DFT results

Crystal; Symmetry; System; Method; Remark; Result
iron titanium oxide Fe2TiO5; C2/c, monoclinic; Ni at the Fe position, 1 in 8; N12; -; "net spin moment of the cell 2.001 μB; largest spin moment on one atom 3.510 μB"
lithium tantalum oxide LiTaO3; P-1, triclinic; F at the O position (site 2 of 3), 1 in 18; r2SCAN; -; "net spin moment of the cell 1 μB; largest spin moment on one atom 0.212 μB"
Mo5Se8Te2; -; Sc at the Mo position (site 4 of 5) in a sheet, 20% Sc; HSE06; doubtful; "net spin moment of the cell 0.500 μB; largest spin moment on one atom 0.292 μB"
KHSeO3; P-1, triclinic; N at the O position (next to 1 H and 1 Se), 1 in 12; PBEsol; -; "net spin moment of the cell 1 μB; largest spin moment on one atom 0.363 μB"
Al7P2As5; Imm2; neutral P vacancy, 28-atom cell; r2SCAN+D4; -; "net spin moment of the cell 1 μB; largest spin moment on one atom 0.103 μB"
eulytite (Bi4Si3O12); -; Pd at the Si position, 1 in 6; r2SCAN; -; "net spin moment of the cell 2 μB; largest spin moment on one atom 0.727 μB"
niobium cobalt antimonide Nb4Co5Sb5; I-4, tetragonal; neutral Co antisite on the Sb site (9-fold site), 28-atom cell; rev-vdW-DF2; -; "net spin moment of the cell 2 μB; largest spin moment on one atom 1.562 μB"
cesium vanadium bromide Cs2VBr6; Fm-3m, cubic; Sb at the vanadium position, 1 in 4; r2SCAN+rVV10; -; "net spin moment of the cell 4 μB; largest spin moment on one atom 1.421 μB"
ThIn2PbTe4; P2/m; I substituting for Te (next to 3 In, 2 Pb and 1 Th), 1 in 16; PBEsol; doubtful; "net spin moment of the cell 0.164 μB; largest spin moment on one atom 0.018 μB"
In2Ga4P5As; P3m1; Pb substituting for Ga (site 2 of 4), 25% Pb; PBEsol; doubtful; "net spin moment of the cell 0.471 μB; largest spin moment on one atom 0.100 μB"
zirconium platinum sulfide Zr2PtS6; P-3m1, trigonal; vanadium at the Pt position, 1 in 4; r2SCAN+D3(BJ); -; "net spin moment of the cell 1 μB; largest spin moment on one atom 1.295 μB"
Ag4CdGe2S7; Cc, monoclinic; Br at the S position (site 6 of 7), 1 in 14; r2SCAN; -; "net spin moment of the cell 1 μB; largest spin moment on one atom 0.208 μB"
Cd3Zn5S4Te4; P3m1; Bi substituting for Te (site 4 of 4), 1 in 12; vdW-DF2; doubtful: the moment doesn't fit the electron count, so bands are partly filled on this k-mesh; "net spin moment of the cell 0.738 μB; largest spin moment on one atom 0.154 μB"
hexagonal delafossite ScCuO2; -; Ca at the Sc position, 1 in 8; r2SCAN+D3(BJ); -; "net spin moment of the cell 1 μB; largest spin moment on one atom 0.126 μB"
intermetallic CoNi2Cu3Al6; Cmmm, orthorhombic; Pt at the Ni position, 1 in 4; r2SCAN; doubtful; "net spin moment of the cell 1.869 μB; largest spin moment on one atom 1.004 μB"
rubidium lithium chromium oxide RbLiCrO4; P6_3, hexagonal; Zn at the Li position, 1 in 6; vdW-DF2; -; "net spin moment of the cell 1 μB; largest spin moment on one atom 0.250 μB"
cesium cadmium sulfide Cs2CdS2; Ibam, orthorhombic; Cl at the S position, 1 in 12; r2SCAN+D3(BJ)-ATM; -; "net spin moment of the cell 1 μB; largest spin moment on one atom 0.179 μB"
indium gallium selenide InGaSe2; P-6m2, hexagonal; neutral In antisite on the Se site (site 1 of 4), 48-atom cell; HSE06+D3(BJ); doubtful; net spin moment of the cell 1 μB
AlBP2; Pmn2_1, orthorhombic; Zn at the Al position, 1 in 8; LDA; doubtful; "net spin moment of the cell 0.170 μB; largest spin moment on one atom 0.028 μB"
iridium aluminum fluoride IrAlF6; R-3, rhombohedral; neutral missing Al atom, 32-atom cell; LDA; -; "net spin moment of the cell 3 μB; largest spin moment on one atom 0.579 μB"
K4Ag2SbBi; Amm2, orthorhombic; neutral missing Bi atom, 32-atom cell; r2SCAN+rVV10; doubtful: the moment doesn't fit the electron count, so bands are partly filled on this k-mesh; "net spin moment of the cell 0.560 μB; largest spin moment on one atom 0.020 μB"
MgZn3S2Te2; P3m1; Al substituting for Mg (next to 3 S and 1 Te), 1 in 6; r2SCAN+D3(BJ)-ATM; doubtful; "net spin moment of the cell 0.163 μB; largest spin moment on one atom 0.028 μB"
In2TeS4; I4/m; neutral Te vacancy, 28-atom cell; LDA; doubtful: the moment doesn't fit the electron count, so bands are partly filled on this k-mesh; "net spin moment of the cell 1.351 μB; largest spin moment on one atom 0.147 μB"
intermetallic Rb2CdPb; Cmcm, orthorhombic; neutral missing Pb atom, 32-atom cell; LDA; doubtful; "net spin moment of the cell 0.198 μB; largest spin moment on one atom 0.025 μB"